Calculated properties

crystal & symmetry & case & theory & result \\
\hline
titanium hafnium niobium carbide (TiHfNbC$_{3}$) & #156 & - & PET-OMAD-S (machine-learned potential) & C$_{44}$ 192.8 GPa; Poisson's ratio (Voigt–Reuss–Hill average) 0.228 \\
ordered Hf$_{0.5}$Zr$_{0.5}$ & #187 & (11-20) face, 7.9 Å thick film & PBEsol & surface energy γ 1.92 J m⁻² \\